Calculated properties

When a W substitutional on Mo (WMo) in Ir3Ge7-type molybdenum antimonide (with 16.7% tungsten) is calculated with r²SCAN, the N(E) within ~0.4 eV of EF is 0.568 states/eV per atom.